{"formula": "dissociation of adsorbed CH₃CH₂I into adsorbed CH₃CHI and H on PF₃-precovered Mo(110) (3.6 PF₃ per nm²)", "case": "cell cross-section 1.12 nm^2", "xc": "optB88-vdW//rev-vdW-DF2", "remark": "not checked against measurements", "ΔE_rxn (species adsorbed separately) [eV]": 1.78}
{"formula": "decomposition of adsorbed CCHCHCCO to adsorbed CCHCHC and adsorbed CO on the Pt(111) surface", "xc": "rev-vdW-DF2", "remark": "not checked against measurements", "ΔE_rxn (species adsorbed separately) [eV]": -0.71}
{"formula": "cyclo[CH₂CH₂CH₂CH₂CH₂CH₂CH₂CH]* dissociating to cyclo[CH₂CH₂CH₂CH₂CH₂CH₂CHCH]* + H* on the θ-phase CuAl₂(101) surface with Al/Cu termination", "xc": "RPBE//rev-vdW-DF2", "remark": "not checked against measurements", "ΔE_rxn (species adsorbed separately) [eV]": 0.31}
{"formula": "Ge(100)(2×1) with two F atoms per dimer (one on each Ge)", "case": "etch step (*Ge)GeF3 + H2O(g) → *GeH + GeF3(OH)(g) (H2O breaking the last Ge-Ge back bond; once the site has reacted with 2 F2), supercell cross-section 1.28 nm²", "xc": "RPBE//r2SCAN+rVV10", "remark": "not checked against measurements; may include the relief of strain in an etched pit; other bonds change too", "reaction energy from separated reactants to separated products [eV]": -0.37, "ΔE (separated reactants → adsorbed products) [eV]": -0.10, "energy required to desorb the volatile reaction product [eV]": -0.26}